Compound  Space group  System  Theory  Remark  Result
Mn6Mo2CrSi3  C2/m  -  rMS-RPBEl  -  density of states within about 0.4 eV of the Fermi energy 0.608 states/eV per atom
Sn4Ge2Se3Te3  P2/m  -  PET-OMat-S (machine-learned potential)  -  formation enthalpy -0.28 eV/atom
Ti2AuAl  I4/mmm  on the lattice of Hf2AuAl  DFT (PBEsol)  -  net spin moment 0.34 Bohr magnetons per atom
CaSrSTe  R3m  -  r2SCAN meta-GGA  -  K0 45 GPa
C6H10Cl4N4Pt  P-1  -  HSE06+D3  -  calculated smallest direct gap 3.999 eV
alpha-PdTi  -  -0.5% axial strain in the [001] direction  SOGGA  -  density of states within about 0.2 eV of the Fermi energy 1.187 states/eV per atom; mean Fermi velocity ⟨vF⟩ 2.972 10⁵ m/s; E_strained − E_unstrained 0.314 meV/atom; uniaxial tensile stress (negative in compression) -0.945 GPa
CaCoPd2Ga4  R-3m  -  r2SCAN meta-GGA  -  density of states within about 0.2 eV of the Fermi energy 0.333 states/eV per atom; spin polarization near the Fermi level -5.87 %; largest atomic spin magnetic moment 1.229 μB
HgCs2Te2  C2/m  -  DFT (PBEsol)  -  mean atomic volume 49.3 A^3/atom
PbCoRhTi  F-43m  -  HISS  not the ground state  density of states within about 0.2 eV of the Fermi energy 0.082 states/eV per atom; spin polarization near the Fermi level 99.81 %; isotropic shear modulus μ (Hill approximation) 55.62 GPa; Hill-averaged Young's modulus 150.4 GPa; single-crystal elastic constant C11 212.0 GPa; single-crystal elastic constant C12 148.3 GPa
Ni2PtFe3  Pmma  -  TM  -  calculated band gap 0.00 eV
NbMoWReSe8  Pmm2  -  vdW-DF  -  formation enthalpy -0.48 eV/atom
PtRu5CoW5  Imm2  -  OFR2  doubtful: it includes the strain energy of another functional's geometry  formation enthalpy 0.02 eV/atom
CoMn3W2  R-3m  -  DFT-LDA  doubtful: it includes the strain energy of another functional's geometry  formation enthalpy -0.13 eV/atom
POI3  Pmn21  +1% axial strain in the [001] direction  r2SCAN+D3(BJ)  -  mean atomic volume 38.0 A^3/atom
Ni3PtBa2  R-3m  -  r2SCAN+SOC  -  mean atomic volume 18.7 A^3/atom
HgRb2F6  Fm-3m  -  MS0  -  density of states within about 0.2 eV of the Fermi energy 0.986 states/eV per atom